Calculated properties

ordered Sn$_{0.25}$Ge$_{0.75}$O$_2$ (P2, #3) by GGA-PBEsol -> calculated E$_{gap}$ 1.62 eV
YSc7In4N12 (I4mm) by HSEsol -> calculated E$_{gap}$ 1.35 eV
ordered Hf$_{0.5}$Zr$_{0.5}$O$_2$ (I4$_1$/a, #88) by GGA-PBEsol -> calculated E$_{gap}$ 4.26 eV
Ga$_3$As$_2$Sb(100) surface (I$\bar{4}$m2, #119), slab thickness = 10.3 Å by GGA-PBEsol -> calculated E$_{gap}$ 0.50 eV
ordered AlTa$_{0.5}$Nb$_{0.5}$O$_4$ (Immm, #71) by r²SCAN -> calculated E$_{gap}$ 1.94 eV
Al$_3$As$_2$Sb(010) surface (Imm2, #44), slab thickness = 18.8 Å by HSE06@PBE (remark: doubtful: the step to a band edge, which was taken from another method's bands, may not hold here) -> calculated E$_{gap}$ 1.24 eV
HfZr3Se8 (P-3m1), sheet, 2 layers by PBE+D3(BJ) -> calculated E$_{gap}$ 0.30 eV
α-cristobalite silicon(IV) oxide(100) surface (P4$_1$2$_1$2, #92), slab thickness = 5.1 Å by HSE -> calculated E$_{gap}$ 7.42 eV; vs experiment: bulk SiO2 (α-quartz, P3121): band gap = 8.9 eV
NiNbO4 (P2/c), (001) surface, 7.5 Å film by HSE -> calculated E$_{gap}$ 1.74 eV
zinc-blende ZnS (F-43m), (110) surface, 11.6 Å film by GGA-PBE -> calculated E$_{gap}$ 2.29 eV; vs experiment: bulk ZnS (sphalerite, F-43m): band gap = 3.6 eV (at Γ)
RhCo$_4$(110) surface (I4/m, #87), slab thickness = 4.0 Å by RPBE -> calculated E$_{gap}$ 0.00 eV
LaCo$_2$As$_2$(101) surface (I4/mmm, #139), slab thickness = 3.8 Å by GGA-PBE -> calculated E$_{gap}$ 0.00 eV